Within DFT-r2SCAN, Pb4O2TeSe in Amm2 is found to have a CBM effective mass of 0.43 mₑ.